Computed values

compound  space group  case  functional  remark  formation energy E_f [eV]
ordered HfS0.25Se0.75Te  Pm  neutral vacancy on the Hf sublattice (V_Hf) (site 1 of 4), 24-atom simulation cell, with respect to the elemental phases  r2SCAN meta-GGA  doubtful: it includes the strain energy of another functional's geometry  4.87
HfZr2S3Se3  -  neutral vacancy on the Zr sublattice (V_Zr) (site 2 of 2) in a sheet, 27-atom simulation cell, with respect to the elemental phases  DFT (PBEsol)  -  6.03
BaMgAgGa  R3m  neutral native Ba interstitial (Ba_i), 32-atom simulation cell, with respect to the elemental phases  r2SCAN meta-GGA  doubtful  1.76
MgTiRh4Zn2  P4/mmm  neutral Rh on the Mg site (Rh_Mg), 32-atom simulation cell, with respect to the elemental phases  SevenNet-0 (machine-learned potential)  -  1.36
ordered MoSe1.5Te0.5  Pm  neutral vacancy on the Se sublattice (V_Se) (site 1 of 3), 24-atom simulation cell, with respect to the elemental phases  HSE06+D3(BJ)  doubtful: it includes the strain energy of another functional's geometry  4.04
LaNiCu11  P-1  neutral vacancy on the Cu sublattice (V_Cu) (next to 12 Cu, 1 La and 1 Ni), 26-atom simulation cell, with respect to the elemental phases  DFT (PBEsol)  -  1.04
ordered Ga0.75Al0.25P0.25Sb0.75  Pmm2  neutral vacancy on the P sublattice (V_P), 32-atom simulation cell, with respect to the elemental phases  r2SCAN meta-GGA  doubtful  3.51
TaNbW2S8  P-6m2  neutral W vacancy, 48-atom cell, from the pure elements  HSE06+D3(BJ)  doubtful: it includes the strain energy of another functional's geometry  7.25
Co8Ni  I4/mmm  neutral vacancy on the Co sublattice (V_Co) (next to 10 Co and 2 Ni), 27-atom host supercell, Co-rich regime  SevenNet-0 (machine-learned potential)  -  0.98
Ta3Mo5  P4/mmm  neutral vacancy on the Ta sublattice (V_Ta) (site 2 of 2), 32-atom host supercell, Ta-rich regime  MACE-MPA-0 (machine-learned potential)  -  4.27
Au14AgAl  P4/mmm  neutral vacancy on the Au sublattice (V_Au) (site 4 of 5), 32-atom simulation cell, with respect to the elemental phases  DFT-LDA  doubtful: it includes the strain energy of another functional's geometry  0.96
YCu3Al2  P6/mmm  neutral Al vacancy, 54-atom cell, from the pure elements  r2SCAN meta-GGA  -  1.87